Computed values

formula, symmetry, case, functional, ΔE_sub [eV]
Pd2AuCu3, P4/mmm, "Pt substituting for Pd, 1 in 8", hybrid DFT (HSE06), 0.1
h-ditungsten trinitride, -, "O(N) defect (3-fold site), 1/24 substitution", r2SCAN+rVV10, -3.2